First-principles data

PBE+D3 gives an Al1 In1 O3(11-20) slab (R3c) (t_film = 10.4 Å) (remark: doubtful: it includes the strain energy of another functional's geometry) a surface energy per unit area of 1.52 J m-2. r²SCAN gives InAl2N2P (P3m1) a DOS within ~0.4 eV of E_F of 0.057 states/eV per atom. PET-MAD-S 1.6 (machine-learned potential) gives Zr(Hf) in ordered HfSnS3.5Te0.5 (Cm) (1/4 substitution) a substitution energy of -0.08 eV. PBE predicts that an Ir1 O4 Rh1(010) slab (Cmmm) (t_film = 6.4 Å) has a work function Φ of 6.24 eV. HSE06@PBE predicts that Br1 I1 Pb1 (P3m1) has a calculated energy band gap of 3.08 eV. HSE06@PBE gives a Hf1 In2 Mg1 O6(11-20) slab (P-3m1) (t_film = 7.0 Å) an ionization energy of 7.05 eV. PBE0@PBE predicts that an ordered Sn0.5Ge0.5O2(100) slab (P-421m) (t_film = 9.2 Å) has a calculated E_g (direct) of 4.064 eV. PBE predicts that alpha-trimagnesium dibismuthide (P-3m1) has a lattice parameter along the a axis of 4.714 Å, a lattice constant c of 7.419 Å, a ρ_calc of 5.709 g/cc, a mean distance to the closest neighbouring atom of 2.992 Å and a minimum nearest-neighbour distance of 2.946 Å. Experimentally, it has a = 4.666, c = 7.401 Å (D5_2 (La2O3 type)) and a density of 5.945 g/cm³ (298 K). HSE06@PBE predicts that the (001) surface plane of yttrium orthoniobate (YNbO4) (P2/c) (t_film = 10.6 Å) has an ionization energy of 8.42 eV. LDA gives Ag1 Cu2 Sn1 (P21/m) an average volume per atom of 14.8 Å³/atom. PBEsol predicts that an ultrathin sheet of ordered Hf0.25Zr0.75SeTe (remark: doubtful) has a work function Φ of 4.96 eV. r²SCAN gives the (11-20) surface of Pb4SnSe5 (R-3m) (4.4 Å film) (remark: doubtful: it includes the strain energy of another functional's geometry) a surface energy per unit area of 0.22 J m-2. PET-OMat-S (machine-learned potential) gives YFeNiSi2 (I-4m2) a C44 of 104.0 GPa, a Hill-averaged Poisson ratio of 0.234, a longitudinal sound speed in the polycrystalline material of 6.712 km/s, a transverse acoustic velocity v_T in polycrystalline form of 3.955 km/s and an elastic Debye temperature θ_D of 531.5 K. MACE-MPA-0 (machine-learned potential) gives an orthorhombic ruthenium diboride(100) slab (t_film = 7.1 Å) a surface energy per unit area of 2.41 J m-2. LDA predicts that a neutral Pt vacancy in PtCu4 (Immm) (35-atom cell) has a DOS within ~0.4 eV of E_F of 0.350 states/eV per atom. PBE+D3(BJ) predicts that Br(S) in Hf1 Re1 S2 Se2 (P-6m2) (1/8 substitution) has a lattice parameter along the a axis of 3.444 Å, a lattice constant c of 12.22 Å, a mean dopant-site bond length (CN = 3) of 2.720 Å and a relative change in mean atomic volume of 1.753 %. PBE predicts that an Al2 Cu1 Ir1(110) slab (Cmme) (t_film = 6.5 Å) has a calculated energy band gap of 0.00 eV. LDA gives a Co1 O1 Pd1 Se1(11-20) slab (R3m) (t_film = 7.9 Å) a work function Φ of 5.14 eV. PBE+D3(BJ) gives an ultrathin sheet of orthorhombic lead monoxide (thickness 1 layer) an effective mass of electrons of 0.40 m₀. PBEsol predicts that distrontium nitride (Sr2N) (R-3m) has a DOS within ~0.2 eV of E_F of 0.322 states/eV per atom and an average electron speed at the Fermi level of 4.641 10⁵ m/s. PBEsol predicts that KNaTe (F-43m) has a lattice parameter along the a axis of 7.716 Å, a ρ_calc of 2.742 g/cc, a mean distance to the closest neighbouring atom of 3.341 Å and a mean interatomic distance between potassium and its 4 nearest neighbouring atoms of 3.341 Å. PBE predicts that a monoclinic LiYO2(010) slab (t_film = 12.2 Å) has an ionization energy of 4.58 eV. PBEsol predicts that an As1 Mn1 Sb1 Ti1(11-20) slab (P3m1) (t_film = 3.7 Å) has a net spin moment of 1.09 μB/atom. PET-OMAD-S (machine-learned potential) gives InGa2Al2As5 (Cm) a formation energy from the elements of -0.33 eV per atom. PBE gives a thin film exposing the (110) face of gallium(III) antimonide (GaSb) (roughly 9 angstroms thick) an ionization energy of 4.30 eV. LDA gives a Mo1 Si6 W2(001) slab (C222) (t_film = 13.3 Å) a calculated energy band gap of 0.00 eV. vdW-DF-C09 predicts that Ta(Mo)× in Mo1 Ta1 Te4 (P-6m2) (24-atom supercell, referenced to the pure elements) (remark: doubtful: it includes the strain energy of another functional's geometry) has a ΔE_f of -0.25 eV. PBE predicts that an ordered CuIn0.5Al0.5O2(10-10) slab (P-3m1) (t_film = 8.1 Å) has a surface energy per unit area of 0.48 J m-2. PBEsol predicts that CeZnSbO (P4/nmm) has a net spin moment of 0.25 μB/atom. SevenNet-l3i5+D3(BJ) (machine-learned potential) gives InGa5Al2Se8 (P3m1) an incompressibility of 31 GPa. PBE+D3(BJ) gives Ga(Ti) in Pt1 S4 Ti1 (P-3m1) (1/4 substitution) a DOS within ~0.4 eV of E_F of 0.182 states/eV per atom. HSE06@PBE gives the (11-20) surface plane of zinc silicon nitride (ZnSiN2) (P3m1) (t_film = 6.1 Å) a calculated E_g (direct) of 2.747 eV.